Computed values

[r2SCAN+D3(BJ)] rhombohedral In4Se3S (R3m), -1% uniaxial strain along [11-20]: mean transverse strain = 0.276 %
[GGA-PBEsol] Ni2AuCu (P4/mmm): longitudinal speed of sound in a polycrystal = 4.776 km/s, transverse speed of sound in a polycrystal = 2.335 km/s, elastic Debye temperature = 338.7 K
[HSE] trigonal HfZrPtSe6 (P3m1): calculated smallest direct gap = 1.485 eV
[vdW-DF2] tetragonal Au3SbSe4 (I-42m): formation energy = -0.01 eV/atom
[HSE] orthorhombic SrCu2O3 (Pmmn): density of states within about 0.4 eV of the Fermi level = 0.232 states/eV per atom
[PET-OMat-S (machine-learned potential)] orthorhombic Zr3Ru6Sn2Ge (Immm): formation energy = -0.57 eV/atom
[HSE] α-Ga2O3 (R-3c), +1% biaxial strain in the (10-10) plane: calculated smallest direct gap = 4.620 eV [measured: unstrained Ga2O3 (α (corundum), R-3c): smallest direct gap 5.3 eV]
[r²SCAN] tetragonal CaWSe2O2 (I4_1) (remark: doubtful: the cell and its end members may not have kept one structure): energy of mixing from CaWO4 and CaWSe4 in the I41/a structure = 210.2 meV/atom